Computed values

At the LDA level, the I<sub>Te</sub> defect in Ni<sub>2</sub>Y<sub>5</sub>Te (Fmmm, no. 69) (1 in 4) (remark: doubtful: it includes the strain energy of another functional's geometry) shows a substitution energy of 0.77 eV. At the r2SCAN level, the Sn<sub>Al</sub> defect in AlNiPtCo (Cm, no. 8) (1 in 9) shows a substitution energy of 1.83 eV.